Computed values

crystal	symmetry	case	method	result
Ni3 P4 Ru1 Y2	P4̄m2	-	PBEsol	density of states within about 0.4 eV of the Fermi level 0.424 states/eV per atom
Al1 Ba2 Zn7	P4̄m2	Au on the Zn site (site 4 of 5), 14.3% Au	HSEsol	density of states within about 0.4 eV of the Fermi level 0.516 states/eV per atom
Nb3 Te4	P6₃/m	Mo on the Nb site, 1 in 12	PBEsol	density of states within about 0.4 eV of the Fermi level 0.411 states/eV per atom
TaCo7	Fm-3m	Mo substituting for Ta, 1 in 4	PBEsol	density of states within about 0.4 eV of the Fermi level 1.188 states/eV per atom; spin polarisation near the Fermi level -38.85 %; largest spin moment on one atom 1.814 μB
Ir1 O1 Sc3	Cmcm	neutral O vacancy, 30-atom cell	HSE06	density of states within about 0.4 eV of the Fermi level 0.555 states/eV per atom
Au3 Mn1	Fmmm	-	HSE06	density of states within about 0.4 eV of the Fermi level 0.213 states/eV per atom; largest spin moment on one atom 4.572 μB
ZrNiSi	Pnma	neutral P interstitial, 24-atom cell	r2SCAN	density of states within about 0.4 eV of the Fermi level 0.459 states/eV per atom
Cu14 Sn1 Zn1	Amm2	neutral Cu vacancy (site 1 of 7), 48-atom cell	HISS	density of states within about 0.4 eV of the Fermi level 0.223 states/eV per atom
MgLa2FeS6	R-3	-	rMS-RPBEl	density of states within about 0.4 eV of the Fermi level 0.463 states/eV per atom; spin polarisation near the Fermi level -72.23 %; largest spin moment on one atom 1.512 μB
Bi1 Ga1 Sb2 Te6	P1	neutral Te-on-Sb antisite defect (site 2 of 2), 30-atom cell	rVV10	density of states within about 0.4 eV of the Fermi level 0.227 states/eV per atom
Pd1 Sb3 Zr2	P4̄m2	Ti on the Zr site, 25% Ti	HSE06	density of states within about 0.4 eV of the Fermi level 0.416 states/eV per atom
Hf5ZrC3N3	Amm2	neutral C vacancy (next to 6 Hf), 24-atom cell	optB88-vdW	density of states within about 0.4 eV of the Fermi level 0.263 states/eV per atom